Calculations on ZrN (Fm-3m) (cell parameters taken from TiN) with MACE-MPA-0 (machine-learned potential) yield a longitudinal speed of sound in a polycrystal of 10.24 km/s, a transverse speed of sound in a polycrystal of 4.825 km/s and an elastic Debye temperature of 762.7 K. Experimentally, unstrained ZrN (B1, Fm-3m) has a Debye temperature of 515 K (calorimetric, computed per mole of metal atoms, not per mole of all atoms, low-temperature specific heat).

With PBEsol, we obtain for InCoF4 (P-43m) (remark: doubtful) a density of states within about 0.2 eV of the Fermi level of 0.505 states/eV per atom and a spin polarisation near the Fermi level of -72.91 %.